DFT results

* L12 Fe$_{3}$Ge, substitutional Re impurity at the Fe site, with 8.33% rhenium: DFT-HSE06 density of states within about 0.4 eV of the Fermi level 0.268 states/eV per atom, spin polarisation near the Fermi level -15.60 %, net spin moment of the cell 31.3 μB, largest spin moment on one atom 3.061 μB
* Ti$_{2}$NbIn [P4/mmm, tetragonal], neutral antisite In on the Nb sublattice, 32-site supercell: DFT-r2SCAN mean outward shift of the defect site's first shell of neighbours 0.067 Å, largest shift of a host atom 0.067 Å
* K$_{2}$CdTiO$_{4}$ [I$\bar{4}$, tetragonal], substitutional Hf impurity at the Ti site, 1 out of 4: DFT-r2SCAN computed widest gap near the Fermi level 3.369 eV, computed gap between filled and empty levels 3.369 eV
* TaWMo$_{2}$Se$_{8}$ [Cm, monoclinic], neutral Mo self-interstitial, 24-atom supercell, elemental reference states: OFR2 (remark: doubtful: it includes the strain energy of another functional's geometry) formation energy 1.55 eV
* ZrTaAlC [P6$_{3}$mc, hexagonal], substitutional O impurity at the C site, with 5.56% oxygen: DFT-r2SCAN density of states within about 0.4 eV of the Fermi level 0.320 states/eV per atom
* TiNbCAs [P$\bar{3}$m1, trigonal], substitutional B impurity at the C site (next to 6 Nb), 1 out of 8: DFT-r2SCAN lattice constant a 3.288 Å, lattice constant c 11.87 Å, mean distance from the doped site to its 6 nearest neighbours 2.250 Å, change in volume per atom 0.473 %
* Ti$_{2}$ZrMoTe$_{8}$ [P2/m, monoclinic], sheet, 2L: DFT-HSE06 (remark: not the ground state) net magnetic moment 0.21 μB per atom
* Pd$_{2}$P [P31m, trigonal], neutral P vacancy (site 2 of 2), 27-site supercell: rMS-RPBEl density of states within about 0.4 eV of the Fermi level 0.341 states/eV per atom
* NaPd$_{3}$Ge$_{2}$ [Imma, orthorhombic], substitutional Cd impurity at the Pd site (site 2 of 2), 1 out of 18: MACE-MPA-0 (machine-learned potential) substitution energy 1.25 eV
* HfTiS4 [P21], (100) surface, 11.6 Å film: TASK electron affinity 5.27 eV
* Ba$_{2}$CrO$_{3}$F [P4/nmm, tetragonal]: DFT-PBEsol net magnetic moment 0.43 μB per atom
* Ga$_{3}$AlP$_{2}$Sb$_{2}$ [C2, monoclinic], neutral Al vacancy, 32-atom supercell, elemental reference states: DFT-PBEsol formation energy 2.84 eV
* Hf$_{4}$P$_{5}$ [I4/m, tetragonal]: TPSS density of states within about 0.4 eV of the Fermi level 0.286 states/eV per atom
* Ba$_{5}$Ca(1 0 1) [P4/mmm, tetragonal], 13.7 Å thick: DFT-HSE06 computed band gap 0.00 eV
* Ba$_{2}$RuAlO$_{6}$ [R$\bar{3}$m, rhombohedral], neutral antisite Ru on the Al sublattice (site 2 of 2), 40-site supercell: DFT-r2SCAN (remark: not the ground state; doubtful) net spin moment of the cell 11 μB, largest spin moment on one atom 1.690 μB
* SrAc$_{2}$S$_{2}$H$_{4}$ [I4/mmm, tetragonal], neutral S self-interstitial, 45-atom supercell, elemental reference states: DFT-r2SCAN formation energy -1.46 eV
* PtFe [Pmma, orthorhombic]: DFT-PBEsol density of states within about 0.4 eV of the Fermi level 0.956 states/eV per atom, spin polarisation near the Fermi level -29.12 %, largest spin moment on one atom 2.831 μB [observed: PtFe (CuAuI type, P4/mmm): ordered moment = 2.8 μB (for Fe, 300 K, atomically ordered)]
* Se [P2$_{1}$2$_{1}$2$_{1}$, orthorhombic]: HSE06+D3(BJ) computed widest gap near the Fermi level 2.283 eV, computed gap between filled and empty levels 2.283 eV [observed: Se (grey selenium): band gap = 1.8 eV (300 K)]
* MnAl [P4/mmm]: DFT (LDA) density of states within about 0.4 eV of the Fermi level 0.682 states/eV per atom, spin polarisation near the Fermi level -33.90 %, largest spin moment on one atom 2.018 μB [observed: MnAl (τ, P4/mmm): ordered moment = 1.94 μB (for Mn)]
* MgLaCuGa [F$\bar{4}$3m, cubic], neutral Ga vacancy, 32-site supercell: DFT-r2SCAN mean outward shift of the defect site's first shell of neighbours -0.011 Å, largest shift of a host atom 0.095 Å
* In$_{6}$AlPSb$_{6}$ [P1, triclinic], substitutional Cd impurity at the In site (site 3 of 3), 1 out of 12: DFT-r2SCAN substitution energy 0.68 eV
* WMoSi$_{4}$C$_{6}$ [P3m1, trigonal], neutral C vacancy (site 2 of 6), 48-atom supercell, elemental reference states: PET-OMat-S (machine-learned potential) formation energy 1.87 eV
* Ti$_{5}$Au$_{2}$Al(1 0 0) [I4/mmm, tetragonal], 8.0 Å thick: DFT-HSE06 (remark: doubtful: it includes the strain energy of another functional's geometry) surface energy 1.81 J/m²
* Rh$_{3}$S$_{8}$ [R$\bar{3}$, rhombohedral]: PBEsol+DMFT largest lasting moment of a d shell in the paramagnet 0.125 μB, largest instantaneous moment of a d shell 1.209 μB, mass enhancement of the quasiparticles 1.151
* LaRhNiP2 [P4/nmm], (100) surface, 12.2 Å film: r²SCAN+rVV10 work function 3.90 eV
* Sr$_{4}$Au$_{6}$AlGa [Fmm2, orthorhombic]: r²SCAN+SOC density of states within about 0.4 eV of the Fermi level 0.504 states/eV per atom
* Ag$_{2}$TlAsS$_{4}$(0 1 0) [I222, orthorhombic], 6.8 Å thick: DFT-r2SCAN computed band gap 1.70 eV
* Cd$_{2}$ZnS$_{3}$ [P6$_{3}$mc, hexagonal]: PET-MAD-S 1.6 (machine-learned potential) volume 23.4 Å³ per atom
* HfTi2Si2 [P4/mbm], (101) surface, 10.5 Å film: N12 density of states within about 0.2 eV of the Fermi level 0.920 states/eV per atom
* TaW$_{3}$Se$_{6}$Te$_{2}$ [P3m1, trigonal], substitutional As impurity at the Se site (site 6 of 6), 1 out of 18: rVV10 substitution energy 1.26 eV
* SrCo3Rh2P2 [Cm]: DFT-PBEsol formation energy -0.56 eV per atom
* Al$_{5}$NP$_{3}$As [Imm2, orthorhombic]: DFT-PBEsol (remark: without LO-TO splitting) highest zone-center phonon frequency 514 cm⁻¹